T-phase (P42/nmc) Hf0.5Zr0.5O2 (101) film with 6 layers of metal ions and vacuum on both sides, indexed on a 3.6 × 3.6 × 5.2 Å cell, Hf and Zr in alternate planes, with 2 H2O taken up on each face, doped with 2 Y for Hf and 1 O vacancy per 45 Å² cell, dopants in the middle layers by r2SCAN+rVV10 (remark: not checked against measurements) => solution energy (taking up bixbyite Y2O3 and giving off monoclinic HfO2) -0.262 eV per Y
a free-standing (001) film of 6 cation layers cut from monoclinic (P21/c) ZrO2, 2×1 cell, bare, doped with 2 Y for Zr and 1 O vacancy per 54 Å² cell, dopants in the second cation layer by one-shot HSE06 on r2SCAN+rVV10 orbitals and geometries (remark: not checked against measurements; includes a lasting rearrangement of the host) => solution energy (taking up bixbyite Y2O3 and giving off monoclinic ZrO2) -0.088 eV per Y